Computed values

r2SCAN and r2SCAN+rVV10 predicts that TiSnO3 (P21/m) has a static dielectric constant κ of 25.
r²SCAN predicts that ordered In0.25Ga0.75N (Cm) has a static dielectric constant κ of 11.
r2SCAN+U and HSE06 gives Ba2VSi2O8 (P4bm) a static dielectric constant κ of 11.
r²SCAN gives CaP2 (P2_1/c) a static dielectric constant κ of 17.
Experimentally, PbTe (Fm-3m) has a static permittivity of 414 (rock salt). r2SCAN and r2SCAN+rVV10 predicts that altaite (lead(II) telluride) has a static dielectric constant κ of 271.
r²SCAN gives Cu2InAlSe2S2 (P1) a static dielectric constant κ of 10.
r2SCAN+U and HSE06 gives YMnGaO5 (Pbam) a static dielectric constant κ of 13.
r²SCAN gives CuGaGeS4 (I-4) a static dielectric constant κ of 10.